When the reaction Si3H8 → SiH2(SiH3)* + SiH3* on buckled-dimer p(2×2) phase of the clean (100) face of silicon (slab cell with a surface area of 1.18 nm²) is calculated with r2SCAN+rVV10 (remark: an unconfirmed saddle), the lower bound on the imaginary frequency of the transition state is 129 cm^-1.
We ran r2SCAN+rVV10 on the etch step (*N)2(*NH)Si(OH) + HF(g) → (*N)2(*NH)SiF + H2O(g) (HF replacing OH, with a neighbouring group of the surface as the proton's relay) on β-Si3N4(0001) with 6.0 OH and 6.0 NH per nm² (1.50 nm² cell) (remark: the saddle covers only a later part of the step; the surface is metastable, as it has a lower form; so low a frequency is only rough) and found that its lower bound on the imaginary frequency of the transition state is 128 cm^-1.
We ran r2SCAN+rVV10 on the reaction Mo(C6H6)2 → Mo(C6H6)* + C6H6 on model native oxide of Cu: Cu2O(100), bridging OH coverage 5.6 per nm² (slab cell with a surface area of 1.43 nm²) (remark: an unconfirmed saddle; its electronic state is in doubt) and found that its lower bound on the imaginary frequency of the transition state is 203 cm^-1.
When the etch step (*O)2Si(CH3)2 + HF(g) + HF(g) → (*O)2SiF(CH3) + CH4(g) + HF(g) (HF replacing CH3, with a second HF as the proton's relay) on amorphous SiO2 surface bearing 4.1 Si-CH3 groups per square nanometer (cleavage of the 1.85 Å bond of the Si initially coordinated by O at 1.64 and 1.65 Å and C at 1.84 and 1.85 Å, cell area 1.45 nm²) is calculated with r2SCAN+rVV10 (remark: one patch of a glass that a learned potential made; one site of one small amorphous model), the lower bound on the imaginary frequency of the transition state is 700 cm^-1.
We ran r2SCAN+rVV10 on the reaction Hf(NMe2)4 → Hf(NMe2)3* + NMe2* (Hf(NMe2)4 = tetrakis(dimethylamido)hafnium) on hydroxylated monoclinic ZrO2(-111) with 4.5 bridging OH nm⁻² (slab cell with a surface area of 1.33 nm²) and found that its lower bound on the imaginary frequency of the transition state is 41 cm^-1.
We ran r2SCAN+rVV10 on the reaction C4H9S* → C4H8 + SH* at a full inhibitor layer of butanethiol (bound by BuSH → C4H9S* + ½ H2; 6.1 per nm²) on clean (111) surface of copper (slab cell with a surface area of 1.48 nm²) (remark: its electronic state is in doubt) and found that its lower bound on the imaginary frequency of the transition state is 678 cm^-1.
When the etch step (*Ge)2(*GeH)Si(OH) + H2O(g) → (*Ge)(*GeH)Si(OH)2 + *GeH (H2O breaking the Si-Ge back bond) on hydrogen-passivated Si0.5Ge0.5(100)-2×1 surface with a single H bonded to every dimer atom (fourfold-coordinated Si, initially 1.66 Å from O and 2.39/2.39/2.46 Å from its Ge neighbors, 2.39 Å bond dissociates, 1.22 nm² simulation cell) is calculated with r2SCAN+rVV10 (remark: one random arrangement of the alloy; so low a frequency is only rough), the lower bound on the imaginary frequency of the transition state is 135 cm^-1.
We ran r2SCAN+rVV10 on the reaction Si2H6(g) + H* → SiH3* + SiH4(g) (exchange with a surface group; the molecule's Si atom gives one of its own H atoms to the leaving group, and takes the surface's) at a surface Ge atom on Ge(110) surface covered with adsorbed hydrogen (lateral cell area of 1.36 nm²) and found that its lower bound on the imaginary frequency of the transition state is 77 cm^-1.
We ran r2SCAN+rVV10 on the etch step *Ga + *OH + HCl(g) + H2O(g) → *Ga-Cl + H2O(g) + H2O(g) (HCl turning OH into H2O, with H2O as the proton's relay) on GaN(10-10) with all top-layer Ga and N atoms singly terminated by OH and H, respectively (0.99 nm² slab model) (remark: so low a frequency is only rough) and found that its lower bound on the imaginary frequency of the transition state is 86 cm^-1.
We ran r2SCAN+rVV10 on the reaction MoOCl4 → MoCl4* + O* on bare Mo(110) (1.12 nm² cell) (remark: a structure isn't fully relaxed; an unconfirmed saddle) and found that its lower bound on the imaginary frequency of the transition state is 63 cm^-1.
When the reaction Ga (adatom) + Si (top layer) → Ga (top layer) + Si (adatom) (an adatom's exchange into the top layer) on 2×1-reconstructed clean Si(001) surface at +3.0% biaxial in-plane strain (lateral cell area of 2.51 nm²) is calculated with r2SCAN+rVV10 (remark: a bare dimer is flat rather than buckled in some state; on this stretched face a flat dimer may be lower), the lower bound on the imaginary frequency of the transition state is 47 cm^-1.
We ran r2SCAN+rVV10 on the etch step *Al + *NH2 + HI(g) → *Al-I + NH3(g) (HI turning NH2 into NH3) on AlN(0001) surface with three quarters of its outermost Al atoms capped by NH2 and the remainder by NH3 (1.00 nm² slab model) (remark: the polar slab has an unscreened field; the saddle covers only a later part of the step; the saddle may be that of another motion; so low a frequency is only rough) and found that its lower bound on the imaginary frequency of the transition state is 96 cm^-1.